{"compound": "the gas-phase dissociation RuH2(CO)4 → RuH2(CO)3 + CO", "method": "B2GP-PLYP-D3(BJ)//ωB97X-D3(BJ)", "remark": "not checked against measurements", "BDE at 0 K [eV]": 1.67}
{"compound": "the gas-phase dissociation Pt(PMe3) → Pt + PMe3", "method": "CCSD(T)//ωB97X-D3(BJ)", "remark": "not checked against measurements; includes a large, rough spin-orbit shift; a ground state's spin is unsure", "BDE at 0 K [eV]": 3.34}
{"compound": "the gas-phase dissociation AlH2(nBu) → AlH(nBu) + H", "method": "PBE0-D3(BJ)//ωB97X-D3(BJ)", "remark": "not checked against measurements", "BDE at 0 K [eV]": 3.40}
{"compound": "gas-phase dissociation Ni(CO)3(thf) → Ni(CO)3 + THF", "system": "thf: tetrahydrofuran", "method": "B2GP-PLYP-D3(BJ)//ωB97X-D3(BJ)", "remark": "not checked against measurements", "BDE at 0 K [eV]": 0.78}
{"compound": "unimolecular gas-phase decomposition of (CF₃)₂CHOH to CF₃CHOH + CF₃", "system": "parent molecule: hexafluoroisopropanol", "method": "CCSD(T)//ωB97X-D3(BJ)", "remark": "not checked against measurements", "BDE at 0 K [eV]": 3.88}
{"compound": "splitting of a free Si₂Cl₆ molecule into neutral Si(SiCl₃)Cl₂ and Cl fragments", "method": "CCSD(T)//ωB97X-D3(BJ)", "remark": "not checked against measurements", "BDE at 0 K [eV]": 4.60}
{"compound": "unimolecular gas-phase decomposition of Co(CO)₂(NO)(OH₂) to Co(CO)₂(NO) + H₂O", "method": "B2GP-PLYP-D3(BJ)//ωB97X-D3(BJ)", "remark": "not checked against measurements", "BDE at 0 K [eV]": 0.56}
{"compound": "splitting of a free CH₄ molecule into neutral CH₃ and H fragments", "method": "ωB97M-V//ωB97X-D3(BJ)", "remark": "not checked against measurements", "BDE at 0 K [eV]": 4.46}
{"compound": "splitting of a free HOF molecule into neutral OF and H fragments", "method": "r2SCAN-D4//ωB97X-D3(BJ)", "remark": "not checked against measurements", "BDE at 0 K [eV]": 3.98}
{"compound": "gas-phase dissociation RuCp(dmpd) → Ru(dmpd) + Cp", "system": "dmpd: 2,4-dimethylpentadienyl", "method": "B2GP-PLYP-D3(BJ)//ωB97X-D3(BJ)", "remark": "not checked against measurements", "BDE at 0 K [eV]": 5.74}
{"compound": "splitting of a free MoSCl molecule into neutral MoS and Cl fragments", "method": "PBE0-D3(BJ)//ωB97X-D3(BJ)", "remark": "not checked against measurements", "BDE at 0 K [eV]": 4.37}
{"compound": "gas-phase dissociation GaCl2(SMe) → GaCl2 + SMe", "method": "r2SCAN-D4//ωB97X-D3(BJ)", "remark": "not checked against measurements", "BDE at 0 K [eV]": 3.16}
{"compound": "the gas-phase dissociation AuCl(C2H4) → Au(C2H4) + Cl", "method": "r2SCAN-D4//ωB97X-D3(BJ)", "remark": "not checked against measurements", "BDE at 0 K [eV]": 4.58}
{"compound": "gas-phase dissociation GaMe2(OSiMe3) → GaMe2 + OSiMe3", "method": "ωB97M-V//ωB97X-D3(BJ)", "remark": "not checked against measurements", "BDE at 0 K [eV]": 4.83}
{"compound": "the gas-phase dissociation Co(allyl)(CO) → Co(allyl) + CO", "method": "CCSD(T)//ωB97X-D3(BJ)", "remark": "not checked against measurements", "BDE at 0 K [eV]": 2.01}
{"compound": "gas-phase dissociation SiMeF → SiMe + F", "method": "CCSD(T)//ωB97X-D3(BJ)", "remark": "not checked against measurements", "BDE at 0 K [eV]": 6.32}
{"compound": "splitting of a free RhClBr molecule into neutral RhBr and Cl fragments", "method": "PBE0-D3(BJ)//ωB97X-D3(BJ)", "remark": "not checked against measurements", "BDE at 0 K [eV]": 3.15}
{"compound": "unimolecular gas-phase decomposition of MoF₅(OH) to MoF₅ + OH", "method": "CCSD(T)//ωB97X-D3(BJ)", "remark": "not checked against measurements; some of this molecule's thresholds have a large triples correction", "BDE at 0 K [eV]": 2.87}
{"compound": "splitting of a free SiF(NCO) molecule into neutral Si(NCO) and F fragments", "method": "PBE0-D3(BJ)//ωB97X-D3(BJ)", "remark": "not checked against measurements", "BDE at 0 K [eV]": 6.11}
{"compound": "dissociation of gaseous NiI into Ni and I atoms", "method": "CCSD(T)//ωB97X-D3(BJ)", "remark": "not checked against measurements; includes a large, rough spin-orbit shift", "BDE at 0 K [eV]": 2.88}
{"compound": "splitting of a free AlFI molecule into neutral AlI and F fragments", "method": "r2SCAN-D4//ωB97X-D3(BJ)", "remark": "not checked against measurements", "BDE at 0 K [eV]": 4.97}
{"compound": "gas-phase dissociation SeH(SiMe3) → Se(SiMe3) + H", "method": "PBE0-D3(BJ)//ωB97X-D3(BJ)", "remark": "not checked against measurements", "BDE at 0 K [eV]": 3.20}
{"compound": "unimolecular gas-phase decomposition of TaCl₂(NH₂) to TaCl₂ + NH₂", "method": "B2GP-PLYP-D3(BJ)//ωB97X-D3(BJ)", "remark": "not checked against measurements; a ground state's spin is unsure", "BDE at 0 K [eV]": 4.48}
{"compound": "splitting of a free WH₂F molecule into neutral WHF and H fragments", "method": "PBE0-D3(BJ)//ωB97X-D3(BJ)", "remark": "not checked against measurements", "BDE at 0 K [eV]": 2.94}